Simulation summary

## wurtz-stannite FeCu$_{2}$SiS$_{4}$ (120) surface, outermost layer CuS, subsurface SiS and CuS, from the bulk band edges
DFT (r2SCAN) results
electron affinity χ: 4.42 eV

## orthorhombic BaTeS$_{3}$ (100) surface (space group Pnma), outermost layer Te, subsurface 3 S, from the bulk band edges
hybrid DFT (HSE06) results
electron affinity χ: 2.60 eV

## stannite SnMnCu$_{2}$Se$_{4}$ (110) surface, outermost layer MnSnSe$_{2}$, subsurface Cu$_{2}$Se$_{2}$, from the bulk band edges
DFT (r2SCAN) results
electron affinity χ: 5.12 eV

## Na2LiAlF6 (space group P21/c), (001) surface, ending in F over 2 Na, from the bulk band edges
hybrid DFT (HSE06) results
electron affinity χ: -0.81 eV

## perovskite SnCaO$_{3}$ (010) surface, outermost layer O, subsurface Sn, from the bulk band edges
hybrid DFT (HSE06) results
electron affinity χ: 3.19 eV

## BiInS3 (space group Pnma), (103) surface, ending in BiS over S, 3 S, InS and BiIn, from the bulk band edges
r2SCAN+rVV10 results
electron affinity χ: 3.89 eV

## triclinic K$_{2}$Cu$_{3}$Se$_{4}$O$_{12}$ (01$\bar{1}$) surface (space group P$\bar{1}$), outermost layer O, subsurface Se, from the bulk band edges
DFT (r2SCAN) results
electron affinity χ: 4.52 eV

## orthorhombic Sc$_{3}$SbO$_{7}$ (110) surface (space group C222$_{1}$), outermost layer a half layer of O, subsurface O, O, 2 Sc, 2 Sc, O, O, 2 O and 2 O, from the bulk band edges
hybrid DFT (HSE06) results
electron affinity χ: 2.68 eV

## Na(CH4ON2)Cl·H2O (space group C2), (20-1) surface, ending in H over HCl, from the bulk band edges
r2SCAN+rVV10 results
electron affinity χ: 1.51 eV

## monoclinic strontium tungsten oxide Sr$_{2}$WO$_{5}$ (001) surface (space group C2/c), outermost layer a half layer of O, subsurface Sr, from the bulk band edges
DFT (r2SCAN) results
electron affinity χ: 1.82 eV

## monoclinic bismuth scandium oxide BiScO$_{3}$ (001) surface (space group C2/m), outermost layer O, subsurface Bi, from the bulk band edges
hybrid DFT (HSE06) results
electron affinity χ: 2.49 eV

## GeAsP (space group P21), (001) surface, ending in As over P, from the bulk band edges
hybrid DFT (HSE06) results
electron affinity χ: 4.17 eV

## α-Ti$_{4}$Bi$_{2}$O$_{11}$ (20$\bar{1}$) surface, outermost layer O (out of BiTiO$_{2}$), subsurface BiTiO (out of BiTiO$_{2}$) and O, from the bulk band edges
DFT (r2SCAN) results
electron affinity χ: 3.72 eV

## orthorhombic TbCsSiS$_{4}$ (001) surface (space group P2$_{1}$2$_{1}$2$_{1}$), outermost layer Cs, subsurface S, from the bulk band edges
r2SCAN+rVV10 results
remark: 4f levels left out
electron affinity χ: 0.73 eV

## La4Al2O9 (space group P21/c), (011) surface, ending in O over O and 2 Al, from the bulk band edges
hybrid DFT (HSE06) results
electron affinity χ: 0.72 eV

## monoclinic Al$_{2}$Ca$_{5}$Si$_{3}$O$_{14}$ (10$\bar{1}$) surface (space group C2/c), outermost layer Si, subsurface CaO, from the bulk band edges
DFT (r2SCAN) results
electron affinity χ: 0.16 eV

## tetragonal AgBa$_{2}$TeO$_{6}$ (101) surface (space group I4/m), outermost layer Ag, subsurface O, from the bulk band edges
hybrid DFT (HSE06) results
electron affinity χ: 3.42 eV

## Ba3ZnO4 (space group R-3c), (10-11) surface, ending in half a plane of BaZnO over Ba, from the bulk band edges
hybrid DFT (HSE06) results
electron affinity χ: 0.54 eV

## Ti2Pt2GaSb (space group I-42d), (101) surface, ending in Pt over TiSb, Pt and TiGa, from the bulk band edges
hybrid DFT (HSE06) results
electron affinity χ: 3.38 eV

## tetragonal CdMgGe$_{2}$P$_{4}$ (001) surface (space group I$\bar{4}$), outermost layer a half layer of P, subsurface CdGe, from the bulk band edges
hybrid DFT (HSE06) results
electron affinity χ: 3.72 eV

## trigonal zinc nickel palladium fluoride ZnNiPdF$_{6}$ (10$\bar{1}$0) surface (space group P$\bar{3}$1c), outermost layer ZnF$_{2}$ (out of ZnNiF$_{4}$), subsurface NiF$_{2}$ (out of ZnNiF$_{4}$) and Pd$_{2}$F$_{4}$, from the bulk band edges
r2SCAN+U results
electron affinity χ: 4.51 eV

## Cs2KMn3F12 (space group C2/c), (111) surface, ending in F (out of CsF2) over F (out of CsF2) and 2 F, from the bulk band edges
hybrid DFT (HSE06) results
electron affinity χ: 3.93 eV

## monoclinic Ag$_{2}$TeO$_{3}$ (011) surface (space group P2$_{1}$/c), outermost layer O, subsurface Te, from the bulk band edges
DFT (r2SCAN) results
electron affinity χ: 3.03 eV

## triclinic strontium hafnium tin oxide Sr$_{4}$Hf$_{3}$SnO$_{12}$ (010) surface (space group P$\bar{1}$), outermost layer 2 O, subsurface Sr$_{2}$HfSnO$_{2}$, from the bulk band edges
DFT (r2SCAN) results
electron affinity χ: 1.79 eV